compound & system & theory & zero-point correction to the activation barrier (from the adsorbed state) [eV] & zero-point correction to the transition-state energy (relative to the separated reactants) [eV] & zero-point correction to the adsorption energy before reaction [eV] & zero-point correction to the reaction energy (from the separated reactants to the separated products) [eV] \\
\hline
H:Si(111) surface & reaction SiHCl3(g) + H* → SiHCl2* + HCl(g) (exchange with a surface group; the two bonds swap partners) at a surface Si atom, 1.15 nm² surface cell & r2SCAN+rVV10 & -0.08 & -0.07 & 0.01 & -0.05 \\
α-cristobalite SiO2(101) with a surface F concentration of 4.9 × 10¹⁴ atoms/cm² & etch step (*O)SiF3 + CF4(g) → *OCF3 + SiF4(g) (CF4 breaking the last Si-O back bond; once the site has reacted with 2 HF), 1.63 nm² supercell & r2SCAN+rVV10 & -0.01 & 0.01 & 0.02 & -0.01 \\